Computed values

LiTl3Sb2Se6 (space group C2/m) | r2SCAN+rVV10 | DOS at the Fermi level (SOC included) 0.38 per eV per atom
CaH2At2 (space group C2/m, #12) | r2SCAN+rVV10 shifted to the HSE06 gap | optical absorption edge at 1 μm⁻¹ (direct transitions only) 4.59 eV | calculated onset energy in excess of the band gap Eg 0.22 eV | optical absorption edge at 10 μm⁻¹ (direct transitions only) 4.84 eV | direct contribution to the absorption coefficient at 589 nm 0.00 per μm | η_max of an ideal 0.5 μm thick solar cell (direct transitions only) 0.0 %
La2NiAu3 (space group Pmm2) | r2SCAN | ratio of absorption cross-section to particle volume for a small sphere suspended in water at wavelengths of 400 to 700 nm 22 μm²/μm³ | ratio of absorption cross-section to particle volume for a small sphere suspended in water at wavelengths of 700 to 1350 nm 6.5 μm²/μm³
Tl3BrCl2 (space group Immm, #71) | r2SCAN+SOC | SOC-induced valence-band spin splitting 0.00 meV | valence-band spin-splitting coefficient α 0.00 eV Å | spin-orbit-induced spin splitting in the conduction band 0.00 meV | spin-splitting parameter α of the conduction band 0.00 eV Å
SrAu2ZnIn (space group I-4m2, #119) | r2SCAN | DOS at the Fermi level 0.48 per eV per atom
K4AgAt3 (space group Cmmm) | r2SCAN+SOC | SOC-induced valence-band spin splitting 0.00 meV | valence-band spin-splitting coefficient α 0.00 eV Å | spin-orbit-induced spin splitting in the conduction band 0.00 meV | spin-splitting parameter α of the conduction band 0.00 eV Å
Co5Rh (space group Amm2, #38) | r2SCAN | formation energy 0.04 eV/atom
Y6Ge2SiTe3 (space group C2/m, #12) | r2SCAN+rVV10 | Si 3p PDOS per atom integrated over occupied states 3.3 | mean energy of the filled silicon 3p states measured from the Fermi level -1.32 eV | Te 5s PDOS per atom integrated over occupied states 1.7 | mean energy of the filled tellurium 5s states measured from the Fermi level -11.74 eV | Te 5p PDOS per atom integrated over occupied states 4.6 | mean energy of the filled tellurium 5p states measured from the Fermi level -3.39 eV
Fe2AsTe3 (space group Pm, #6) | r2SCAN | Fe 3d contribution to N(EF) in states per eV per Fe atom 0.26 | As 4s contribution to N(EF) in states per eV per As atom 0.022 | As 4p contribution to N(EF) in states per eV per As atom 0.13 | Te 5s contribution to N(EF) in states per eV per Te atom 0.008 | Te 5p contribution to N(EF) in states per eV per Te atom 0.11
LiSbPo2 (space group C2/c, #15) | r2SCAN+rVV10 | interband contribution to ε2 at 3 eV 10 | interband contribution to ε2 at 5 eV 5.4
C2H9N2O5PTi (space group P21/c, #14) | r2SCAN+U+rVV10 | density-of-states mass md* for holes 4.7 m₀ | Nv at room temperature 2.5e+20 cm^-3 | splitting of the top two valence bands 0.00 eV
GdYbAgS3 (space group C2/m, #12) | r2SCAN | V/N 21.9 Å^3/atom
CaYPd8B2 (space group P6/mmm, #191) | r2SCAN | interband contribution to ε2 at 3 eV 11 | interband contribution to ε2 at 5 eV 5.5
Sc3MnFe8 (space group R3m, #160) | r2SCAN+SOC | magnetocrystalline anisotropy constant -0.076 MJ/m³ | magnetic anisotropy energy (MAE) -0.0090 meV per magnetic atom | spin-only magnetisation 1.33 T
TiFeIrIn (space group F-43m, #216) | HSE06 | calculated bandgap energy 0.00 eV
AcPd3Au2 (space group P6/mmm, #191) | r2SCAN | formation energy -0.69 eV/atom